DFT results

BaBeSi2O6 [P1]
functional: r2SCAN
volume: 12.2 Å³/atom